DFT results

When rhombohedral ZrPbO₃ (space group R3̄) (ε_[0001] = +1.5%, uniaxial) is calculated with HSE06 (remark: doubtful: it relaxed to a cell whose proportions differ from the given one's by over 8%), the theoretical smallest direct gap is 4.908 eV, the hole mass (harmonic mean over directions) is 0.684 m_e, the energy relative to the unstrained cell is 0.303 meV/atom and the uniaxial stress, positive in tension is 0.079 GPa. We ran PBEsol on cubic Zn₃MgS₄ (space group P4̄3m) and found that its formation energy is -0.97 eV per atom. We ran PBEsol on KIrF6 (space group R-3m) (remark: doubtful: two programs disagree under PBEsol) and found that its reflectance at 589 nm is 10.44 %, its refractive index at 589 nm is 1.955, its refractive index at 193 nm is 2.308 and its extinction coefficient at 193 nm is 0.375. We ran Stillinger-Weber (force field) on triclinic HgZnCd₄Se₆ (space group P1) and found that its lowest optical phonon at the zone centre (negative if imaginary) is 67.85 cm⁻¹. When tetragonal Bi₂CuKO₂Se₂ (space group P4̄m2) is calculated with HSE06, the formation energy is -0.59 eV per atom. We ran WC on rhombohedral MnK₂GeF₆ (space group R3̄) and found that its largest spin moment on one atom is 4.555 μB. We ran rev-vdW-DF2 on tetragonal Zr₂GeAsTe₂ (space group P4̄m2) and found that its volume is 21.9 Å³ per atom. When orthorhombic Zn₂BeMgSe₄ (space group Ama2) is calculated with MACE-MPA-0 (machine-learned potential), the volume is 22.8 Å³ per atom. When orthorhombic Sr₂BaO₃ (space group Immm) (Immm configuration) is calculated with r2SCAN+D4, the volume is 18.4 Å³ per atom. We ran HSE06 on MgWN2 (space group P63/mmc) and found that its volume is 9.6 Å³ per atom. We ran MACE-MPA-0 (machine-learned potential) on tetragonal Ni₄Ta₃ (space group I4/mmm) and found that its bulk modulus is 171 GPa. We ran WC on rhombohedral Zn₄MgSSe₄ (space group R3m) and found that its hole mass (harmonic mean over directions) is 0.318 m_e.